formula  symmetry  system  method  remark  result
antifluorite dimagnesium carbide  -  -  HSE  -  computed widest gap near the Fermi level 1.370 eV; computed gap between filled and empty levels 1.370 eV
Ni3N  P6322  Zn substituting for Ni, 1 in 18  r²SCAN+rVV10  -  density of states within about 0.4 eV of the Fermi level 0.525 states/eV per atom
Ta4V9  R-3m, No. 166  Cr_V (6-fold site), 1 out of 36  GGA-PBEsol  -  density of states within about 0.4 eV of the Fermi level 1.115 states/eV per atom
InGa5PSb5  P3m1  -  r²SCAN  -  lattice constant a 4.312 Å; lattice constant c 21.16 Å
Cd5SSe4  C2/m  -  rMS-RPBEl  doubtful: it includes the strain energy of another functional's geometry  formation energy -0.4 eV/atom
Mg3Sn5O8  Cmm2  sheet, 2 layers  HLE17  doubtful  ionization potential 5.7 eV
CaScTaIr2  -  (100)-cut slab, thickness ~9 Å, Ru replacing the outermost Ir atoms  GGA-PBEsol  -  density of states within about 0.2 eV of the Fermi level 0.816 states/eV per atom
zinc diarsenide  P4_32_12, No. 96  Al_Zn, 1 out of 16  SevenNet-0 (machine-learned potential)  -  substitution energy -0.2 eV
cesium hexafluoroplatinate(IV)  Fm-3m, No. 225  (110) surface, 12.7-Å-thick slab  GGA-PBEsol  -  electron affinity 4.0 eV
Cd8Se5Te3  Pm, No. 6  P_Se (site 1 of 5), 1 out of 10  GGA-PBEsol  -  substitution energy 1.8 eV
Ga3Al2P2As3  Cm, No. 8  V_P⁰ (site 2 of 2), simulation box of 30 atoms  r²SCAN+D4  -  computed widest gap near the Fermi level 0.591 eV; computed gap between filled and empty levels 0.000 eV
Co2Pt6Ni  Fmmm, No. 69  V_Pt⁰ (next to 3 Co, 1 Ni and 8 Pt), 27-atom supercell, elemental reference states  SevenNet-0 (machine-learned potential)  -  formation energy 1.1 eV